Task: estimate the LAK result for Ca2InIO6 (R3).
Answer: theoretical VBM–CBM gap 2.24 eV

Q: What does PBEsol give for Sr4Pd4Sb3As (Imm2)?
A: The bulk modulus K is 62 GPa.

Q: What does LDA (VWN) give for SnMg₃O (Pm3̄m)?
A: The theoretical VBM–CBM gap is 0.00 eV.

Q: What does LAK give for Fe3PtNi2 (P3m1) (remark: doubtful: it includes the strain energy of another functional's geometry)?
A: The heat of formation is -0.01 eV per atom.

Task: estimate the PBEsol result for CaH₄O₂BrCl (Imm2).
Answer: crystal density 2.020 g/cc, mean NN distance 1.406 Å, cell length a 4.138 Å, b-axis length 8.906 Å, unit-cell parameter c 8.543 Å and mean Ca-site bond distance (CN = 2) 2.291 Å

Task: estimate the vdW-DF2 result for BiInTe₂ (R3m) (remark: without LO-TO splitting).
Answer: highest phonon wavenumber at q = 0 (without LO–TO splitting) 109 cm^-1

Task: estimate the MACE-MPA-0 (machine-learned potential) result for HgMn₂SeTe₂ (Cm) (remark: not the ground state).
Answer: frequency of the lowest Γ-point optical mode (negative values denote imaginary frequencies) 35.09 cm^-1

Q: What does PBEsol give for AgScS₂ (P4̄2₁m) (cell parameters taken from ScAgSe₂)?
A: The theoretical lowest direct bandgap is 0.915 eV.

Task: estimate the r2SCAN result for Sc₂RbCl₇ (Cmmm) (under biaxial strain of +1.5% in the (001) plane).
Answer: frequency of the lowest Γ-point optical mode (negative values denote imaginary frequencies) 42.36 cm^-1, average ε_∞ 3.413 and long-wavelength refractive index n_∞ averaged over polarisation directions 1.847

Task: estimate the HISS result for TiCs₂F₄Cl₂ (C2/m) (P = 3 GPa).
Answer: theoretical VBM–CBM gap 5.51 eV

Q: What does r2SCAN give for wurtzite CdS (P6₃mc) (uniaxial [11̄00] strain of +1.5%)?
A: The cell length a is 4.207 Å, the unit-cell parameter c is 6.747 Å, the crystal density is 4.691 g/cc, the mean NN distance is 2.550 Å, the shortest bond length from Cd to its first coordination sphere is 2.550 Å and the d_max from Cd to its first coordination shell is 2.555 Å.
Experiment gives unstrained CdS (P63mc) a density of 4.82 g/cm³ (300 K). Experiment gives unstrained CdS (wurtzite, P63mc) a = 4.16, c = 6.76 Å (300 K).

Q: What does r2SCAN give for Sn₂Cd₃SeTe₄ (I4mm) (cell parameters taken from Pb₃Sn₂SeTe₄) (remark: doubtful: a control may not isolate what it is meant to, or may not be quite as described)?
A: The mean NN distance is 2.850 Å and the mean Cd-site bond distance (CN = 6) is 3.107 Å.

Q: What does HISS give for GaPdZr (Cm)?
A: The theoretical VBM–CBM gap is 0.00 eV.

Task: estimate the PBEsol result for KRbO (P4₂/mmc).
Answer: low-frequency dielectric constant 10.8

Q: What does r2SCAN give for ordered CoPt₄Zn₀.₅Cd₀.₅ (I4/mmm) (remark: without LO-TO splitting)?
A: The highest phonon wavenumber at q = 0 (without LO–TO splitting) is 249 cm^-1.

Task: estimate the PBEsol result for Nb2MoO8 (P1).
Answer: hole eff. mass (directional harmonic avg.) 2.080 m_0, Hill shear modulus 54.80 GPa, polycrystalline Young's modulus (Hill) 146.0 GPa, Poisson's ratio (Hill) 0.332 and polycrystalline P-wave velocity 7.014 km s⁻¹

Q: What does r2SCAN give for TeO₃ (R3̄c) (uniaxial [0001] strain of -1.5%) (remark: without LO-TO splitting)?
A: The highest phonon wavenumber at q = 0 (without LO–TO splitting) is 869 cm^-1.

Task: estimate the DD-r2SCANH result for B1 SrO (under biaxial strain of -0.8% in the (001) plane).
Answer: theoretical VBM–CBM gap 6.06 eV
Measurements on unstrained SrO (Fm-3m) find a band gap of 5.7 eV.

Task: estimate the PBEsol result for MgSrOTe (P6₃mc).
Answer: elastic stiffness constant C13 32.32 GPa, elastic stiffness constant C33 70.45 GPa, elastic stiffness constant C44 28.17 GPa, Poisson's ratio (Hill) 0.285, polycrystalline P-wave velocity 4.284 km s⁻¹ and polycrystalline shear wave velocity 2.347 km s⁻¹

Q: What does rMS-RPBEl give for PtVHf₂ (Fm3̄m)?
A: The net magnetization is 0.31 μB/atom.

Task: estimate the PBEsol result for ordered CuAlSTe₀.₅Se₀.₅ (P1).
Answer: bulk modulus K 76 GPa

Q: What does LDA give for AlGaPbS₄ (P4/nbm)?
A: The frequency of the lowest Γ-point optical mode (negative values denote imaginary frequencies) is 25.74 cm^-1.

Task: estimate the r2SCAN+rVV10 result for FeLaRa₂O₆ (Fm3̄m) (remark: not the ground state).
Answer: V/N 15.1 Å³/atom

Q: What does PBEsol give for ordered Rb₀.₅Cs₀.₅O₃ (Cmmm)?
A: The mean density of states in a window of roughly ±0.2 eV centred on E_F is 1.474 states/eV per atom.